First-principles data

compound, case, method, remark, result
β-Si3N4, "N self-interstitial, charge +2, spin 1/2, about Cs symmetry, nucleus: Si with 4 N at 1.67 to 1.94 Å, 2.68 Å from the atom with the most spin", PBEsol on HSE06 geometries, -, atomic spin population (Voronoi partitioning) 0.035 electrons
a-InGaZnO4 cooled at a rate of 3 × 10¹² K/s, "In atom (bonded to 6 O; 3.99 Å from the defect) at an O vacancy holding one H (charge +1; as H on metal; the missing O was bonded to 2 Ga and 2 Zn; nearest metals Zn at 1.6 Å, Zn at 2.2 Å, Ga at 2.3 Å, Ga at 2.6 Å and Ga at 3.5 Å)", LAK on r²SCAN geometries, "such values missed their lab check, which had only other elements; a learned potential made the glass", C_Q (e²qQ/h) of ¹¹⁵In 217 MHz
"SiH4/Cu(110), clean surface", "adsorbed without dissociation, 0.93/nm²", r²SCAN+rVV10, "this method missed its lab check; at best metastable, as a reacted form is lower in r2SCAN+rVV10", "adsorption energy, defined as E(adsorbate/surface) − E(surface) − E(free adsorbate) -1.00 eV"
reaction Al(CH3CH(CH2)CH3)2(N(CH3)2)* → Al(CH3CH(CH2)CH3)(N(CH3)2)* + CH3CH(CH2)CH3* on Al-terminated Al3Ti(110), -, r²SCAN+rVV10//rev-vdW-DF2, this method puts whole depositions too far uphill, energy of reaction with all species adsorbed separately -0.30 eV
hydroxylated α-Al2O3(0001) termination with 15.3 μ-OH/nm², "F atom (bonded to Ta; accepting an H bond from O; one of 5 alike) of intact adsorbed TaF5, coverage 0.73 × 10¹⁴ cm⁻²", r²SCAN ΔSCF on r²SCAN+rVV10 geometries, not checked against measurements; a bond of the surface opens, "F 1s BE relative to that of F bound to Ta in TaF5 vapor (1.84 Å from the adjacent heavy atom) -3.24 eV; initial-state part of the F 1s shift (relative to F bonded to Ta in gaseous TaF5, 1.84 Å from its heavy neighbour) -2.16 eV; final-state (screening) part of the F 1s shift (relative to F bonded to Ta in gaseous TaF5, 1.84 Å from its heavy neighbour) -1.08 eV"
amorphous HfO2 with 6.7 OH per 100 Å² of surface, "full inhibitor layer of methanethiol (bound by MeSH + OH* → CH3S* + H2O), 1.19 nm² slab cell, inhibitor loading 3.3 molecules/nm²", HSE06-D3(BJ)//r²SCAN+rVV10, r2SCAN+rVV10 missed its lab check on layers' densities and losses; one patch of a glass that a learned potential made, mean ΔE_rxn per molecule -0.10 eV; reaction energy of putting back the most weakly held molecule 0.06 eV
bare Si(100) p(2×2) surface with tilted dimers, "Si atom (bonded to 3 H and N; one of 3 alike) of intact adsorbed trisilylamine, coverage 0.85 × 10¹⁴ cm⁻²", PBEsol ΔSCF on r²SCAN+rVV10 geometries, "its lab check passed, but had no case like this; at best metastable, as a reacted form is lower", binding energy E_b of the silicon 2p3/2 level with respect to the vacuum level of the surface without adsorbates (calibrated to one measured line) 106.50 eV; Si 2p3/2 CLS relative to the substrate component 2.16 eV
(100) 180° DW in polar Pca21-phase ZrO2, "with the tetragonal pattern reversed and the polar layers in register, at +1% biaxial strain across the polar axis", r²SCAN+rVV10, not checked against measurements, "domain wall energy density 273.3 mJ/m²; barrier per unit wall area for the whole wall to advance one step, oxygen through the cation plane 19.4 mJ/m²; field that removes the barrier for the whole wall to move at 0 K (with oxygen crossing the cation plane) 2.1 MV/cm; ΔP across the wall, with O crossing the cation plane 135.7 μC/cm²; wall-normal expansion -8 pm"